Simulation summary

detailed balance with unit sticking on RPBE//rev-vdW-DF2 gives the BCl3 adsorbate on Mo(321) (remark: the same calculation in rev-vdW-DF2 missed its lab check on binding energies; some starts fell apart, so it may be short-lived) a log10 of the desorption rate constant in s⁻¹ (200 °C) of 3.1, a log10 of the desorption rate constant in s⁻¹ (300 °C) of 5.3 and a log10 of the desorption rate constant in s⁻¹ (400 °C) of 6.9.